Compound; Space group; Case; Method; Remark; Surface formation energy [J m-2]
orthorhombic BaLaNO (100); Pca2_1; 7.4 Å slab; HSE06 hybrid DFT; -; 0.61
TaMo; Pmmm; (001) surface, 11.4 Å film; MACE-MPA-0 (machine-learned potential); -; 2.72
tetragonal ordered Hf0.2Zr0.8C (110); I4/mmm; 7.0 Å slab; r2SCAN meta-GGA; -; 1.76
tetragonal BaCuAs (100); I4_1md; 11.0 Å slab; rev-vdW-DF2; doubtful: it includes the strain energy of another functional's geometry; 0.98
orthorhombic SrCaAuZn (010); Amm2; 4.3 Å slab; DFT (PBEsol); -; 0.65
MgZrPdZn; F-43m; (110) surface, 4.6 Å film; r²SCAN+SOC; -; 1.45
tetragonal NiBi2O6 (001); P4_2/mnm; 4.9 Å slab; PET-OMat-S (machine-learned potential); -; 1.55
rhombohedral RuIrNi2Al4 (11-20); R-3m; 10.4 Å slab; HSE06 hybrid DFT; doubtful: it includes the strain energy of another functional's geometry; 1.78